DFT results

compound; case; functional; remark; result
amorphous In-Ga-O with In:Ga = 1:2; Ga atom (bonded to 5 O at 1.85 to 2.04 Å), defect-free, quenched sample 8; LAK on r2SCAN geometries; "such values missed their lab check; a learned potential made the glass"; quadrupole coupling C_Q of ⁷¹Ga -12.6 MHz
amorphous Ga-Zn-O with Ga:Zn = 1:1; "Ga atom (with a share of the trapped electrons; neighbours O at 1.82, 1.90 and 2.00 Å; nearest metal Zn at 2.39 Å; 1.39 Å from the defect) at an O vacancy (charge 0; the missing O was bonded to 2 Ga and 1 Zn; nearest metals Ga at 1.4 Å, Zn at 1.8 Å, Ga at 2.0 Å, Zn at 3.1 Å and Zn at 3.2 Å)"; HSE06 on r2SCAN geometries; "such values missed their lab check; a learned potential made the glass"; "quadrupole coupling C_Q of ⁷¹Ga -34.6 MHz; field-gradient asymmetry η 0.46"
amorphous In-Ga oxide (In:Ga = 1:5); "Ga atom (bonded to 5 O; 2.75 Å from the defect) at an O vacancy (charge 0; the missing O was bonded to 3 Ga; nearest metals Ga at 1.4 Å, Ga at 1.7 Å, Ga at 2.8 Å, Ga at 3.1 Å and Ga at 3.3 Å)"; r²SCAN; "such values missed their lab check; a learned potential made the glass; includes a lasting rearrangement of the glass"; "quadrupole coupling C_Q of ⁷¹Ga 9.4 MHz; field-gradient asymmetry η 0.62"
amorphous In-Ga-Zn oxide (In:Ga:Zn = 1:4:1); "Ga atom (bonded to 5 O; 3.93 Å from the defect) at an O vacancy holding one H (charge -1; as H on metal; the missing O was bonded to 1 In, 2 Ga and 1 Zn; nearest metals Zn at 2.1 Å, In at 2.2 Å, Ga at 2.2 Å, Ga at 2.8 Å and Zn at 3.1 Å)"; HSE06 on r2SCAN geometries; "such values missed their lab check; a learned potential made the glass; it may ionize in a larger cell; metals trap two of the electrons, and in HSE06 such forms are almost never as stable as charge +1"; quadrupole coupling C_Q of ⁷¹Ga -14.4 MHz
amorphous In-Ga-Zn-O (In:Ga:Zn = 3:2:1); "Ga atom (bonded to 4 O; 2.99 Å from the defect) at interstitial H (charge -1; as H on metal; nearest metals Zn at 1.7 Å, In at 2.0 Å, Ga at 3.0 Å, In at 3.3 Å and Zn at 3.4 Å)"; HSE06 on r2SCAN geometries; "such values missed their lab check; a learned potential made the glass; usually not the lowest form at this charge; includes a lasting rearrangement of the glass"; quadrupole coupling C_Q of ⁷¹Ga 28.2 MHz
amorphous Ga-Zn oxide (Ga:Zn = 5:1); Ga atom (bonded to 5 O at 1.85 to 2.20 Å), defect-free, quenched sample 4; LAK on r2SCAN geometries; "such values missed their lab check; a learned potential made the glass"; quadrupole coupling C_Q of ⁷¹Ga 19.6 MHz
am-Ga₂O₃; "Ga atom (bonded to 5 O; 3.13 Å from the defect) at an O vacancy (charge +2; the missing O was bonded to 3 Ga; nearest metals Ga at 1.9 Å, Ga at 1.9 Å, Ga at 2.0 Å, Ga at 3.1 Å and Ga at 3.2 Å)"; HSE06 on r2SCAN geometries; "such values missed their lab check; a learned potential made the glass; the sign means little, as η is near 1"; quadrupole coupling C_Q of ⁷¹Ga -8.4 MHz
amorphous Ga-Zn-O with Ga:Zn = 2:1; "Ga atom (neighbours O at 1.83, 1.83, 1.85 and 1.88 Å; nearest metal Ga at 2.88 Å; 1.93 Å from the defect) at an O vacancy (charge +2; the missing O was bonded to 2 Ga and 1 Zn; nearest metals Ga at 1.9 Å, Ga at 2.2 Å, Zn at 2.5 Å, Ga at 3.4 Å and Ga at 3.5 Å)"; r²SCAN; "such values missed their lab check; a learned potential made the glass; the sign means little, as η is near 1"; "quadrupole coupling C_Q of ⁷¹Ga -23.1 MHz; field-gradient asymmetry η 0.90"
amorphous In-Ga-Zn oxide (In:Ga:Zn = 2:3:1); Ga atom (bonded to 4 O at 1.79 to 1.95 Å), defect-free, quenched sample 8; LAK on r2SCAN geometries; "such values missed their lab check; a learned potential made the glass"; quadrupole coupling C_Q of ⁷¹Ga -30.0 MHz